Calculated properties

crystal, symmetry, functional, remark, mh* (harmonic average over directions) [mₑ]
ordered In0.5Al0.5S0.75Se0.25, "Pm, #6", DFT (LDA), -, 0.516
AuScF4, "R-3m, #166", DFT (r2SCAN), doubtful, 4.608